DFT results

Task: estimate the rev-vdW-DF2 result for monoclinic RbPBr$_6$ (C2/m) (remark: doubtful: the gap is so narrow that the bands may be crossed or inverted).
Answer: theoretical band gap 0.05 eV

Task: estimate the HSE06 result for MgPt2Zn2Ga2 (R-3m) (remark: doubtful: it includes the strain energy of another functional's geometry).
Answer: formation energy -0.64 eV per atom

Task: estimate the HSE06+D3(BJ) result for triclinic Sb$_2$SnSe$_5$ (P1) (-1.6% equibiaxial strain in (001)).
Answer: theoretical band gap 2.07 eV

Task: estimate the LDA result for hexagonal RbScTe$_2$ (P6$_3$/mmc).
Answer: elastic Debye temperature 213.4 K

Q: What does LDA give for K2SrSnTe4 (I-42m) (remark: doubtful: it includes the strain energy of another functional's geometry)?
A: The formation energy is -0.90 eV per atom.

Q: What does r2SCAN give for LiBC4N4 (P-43m)?
A: The volume is 16.5 Å³ per atom.

Q: What does GW (G₀W₀@HSE06) give for Rb2NaScCl6 (Fm-3m) (on the lattice of Rb2NaAlCl6)?
A: The theoretical smallest direct gap is 7.809 eV and the median energy of the optical transitions is 14.26 eV.

Q: What does r2SCAN give for hexagonal BaBr$_2$ (+3% uniaxial deformation along [1$\bar{1}$00], cell otherwise fixed)?
A: The mean distance to the nearest neighbour is 3.340 Å, the shortest distance from Br to its first shell of neighbours is 3.253 Å and the longest distance from Br to its first shell of neighbours is 3.960 Å.

Task: estimate the LDA result for MoRu3Ge2 (P4/mmm) (remark: without LO-TO splitting).
Answer: highest zone-center phonon frequency 271 cm⁻¹

Q: What does r²SCAN+D3(BJ) give for hexagonal W$_2$N$_3$ (remark: without LO-TO splitting)?
A: The highest zone-center phonon frequency is 717 cm⁻¹.

Task: estimate the SG4 result for cubic Zr$_3$Ga (Pm$\bar{3}$n).
Answer: theoretical band gap 0.00 eV

Task: estimate the r2SCAN result for orthorhombic Ga$_2$S$_3$ (Imm2) (+0.5% equibiaxial strain in (001)).
Answer: lattice constant a 3.692 Å, lattice constant b 11.18 Å, lattice constant c 5.326 Å, density 3.559 g/cm³, mean distance to the nearest neighbour 2.250 Å and shortest distance from S to its first shell of neighbours 2.204 Å
When unstrained Ga2S3 (Cc) is measured, the density is 3.65 g/cm³ (298 K).

Task: estimate the r2SCAN result for monoclinic ordered Sc$_{0.4}$In$_{0.2}$Al$_{0.4}$N (C2/m).
Answer: formation energy -1.31 eV per atom

Q: What does PET-OMAD-S (machine-learned potential) give for triclinic BaAg$_2$SiS$_3$Se (P1)?
A: The volume is 23.0 Å³ per atom.

Q: What does r2SCAN give for tetragonal InAl$_2$Sb$_3$ (I$\bar{4}$m2)?
A: The shear modulus (Hill average) is 28.72 GPa, the Young's modulus (Hill average) is 72.70 GPa, the elastic constant C11 is 95.76 GPa, the elastic constant C12 is 21.51 GPa and the elastic constant C13 is 38.44 GPa.

Task: estimate the r2SCAN result for cubic Li$_3$Ga (Fm$\bar{3}$m).
Answer: volume 15.9 Å³ per atom

Q: What does PBEsol give for K2Ta2SeS3 (P3m1) (remark: without LO-TO splitting)?
A: The highest zone-center phonon frequency is 384 cm⁻¹.

Q: What does r2SCAN give for YScOSe2 (P4/nmm) (remark: doubtful: the gap is so narrow that the bands may be crossed or inverted)?
A: The theoretical smallest direct gap is 0.171 eV.

Q: What does PBEsol give for monoclinic ordered In$_{0.5}$Ga$_{0.25}$Al$_{0.25}$P (Cm) (-2.4% equibiaxial strain in (100)) (remark: doubtful)?
A: The static dielectric constant is 12.5.

Q: What does PET-OMat-S (machine-learned potential) give for monoclinic Nb$_2$VAl$_3$ (C2/m)?
A: The shear modulus (Hill average) is 46.77 GPa, the Young's modulus (Hill average) is 126.7 GPa, the highest zone-centre vibration of the computed cell is 324.8 cm⁻¹, the Poisson's ratio (Hill average) is 0.355, the longitudinal speed of sound in a polycrystal is 6.162 km/s and the transverse speed of sound in a polycrystal is 2.925 km/s.

Q: What does PBEsol+DMFT give for CaF2-type CoSi$_2$?
A: The theoretical band gap is 0.00 eV.

Q: What does SevenNet-0 (machine-learned potential) give for orthorhombic HfZrPd$_3$Ag (Imm2)?
A: The volume is 17.8 Å³ per atom.

Q: What does GFN1-xTB (tight binding) give for monoclinic ordered Ge$_{0.75}$Sn$_{0.25}$ (C2/m)?
A: The volume is 26.1 Å³ per atom.

Task: estimate the HISS result for orthorhombic Nb$_5$Cr (Cmmm) (at a pressure of 10 GPa).
Answer: volume 16.1 Å³ per atom

Task: estimate the vdW-DF-cx result for monoclinic Li$_3$CrMo$_2$O$_6$ (C2/m) (remark: not the ground state; doubtful).
Answer: energy of mixing from LiMoO2 and LiCrO2 in the R-3m structure 37.69 meV/atom

Q: What does PET-OMAD-S (machine-learned potential) give for orthorhombic SrTlAlTeSe$_3$ (Aem2) (remark: without LO-TO splitting)?
A: The highest zone-center phonon frequency is 351 cm⁻¹.

Task: estimate the r2SCAN result for hexagonal NaAgLiSb (P6$_3$mc) (+1% (0001) biaxial strain, out-of-plane dimension fixed) (remark: without LO-TO splitting).
Answer: highest zone-center phonon frequency 313 cm⁻¹

Task: estimate the HSE06 result for orthorhombic MgAgPdAu (Pmmm).
Answer: bulk modulus 113 GPa

Q: What does SevenNet-l3i5 (machine-learned potential) give for NbRu2Ga (Fm-3m) (on the lattice of VRu2Ga) (remark: without LO-TO splitting)?
A: The highest zone-center phonon frequency is 252 cm⁻¹.

Task: estimate the r²SCAN+D3(BJ)-ATM result for ZnSiO3 (R3c).
Answer: hole mass (harmonic mean over directions) 1.982 m_e

Q: What does PBEsol give for rhombohedral Ca$_2$Cu$_3$Sn (R$\bar{3}$m)?
A: The lowest optical phonon at the zone centre (negative if imaginary) is 84.48 cm⁻¹, the resistivity from phonons at 300 K (in the basal plane) is 21.50 μΩ cm, the resistivity from phonons at 300 K (along c) is 14.60 μΩ cm, the electron-phonon coupling constant λ is 0.354 and the electrons' mean free path at 300 K is 8.129 nm.

Task: estimate the LDA result for rhombohedral CaCdO$_2$ (R$\bar{3}$m) (remark: without LO-TO splitting).
Answer: highest zone-center phonon frequency 463 cm⁻¹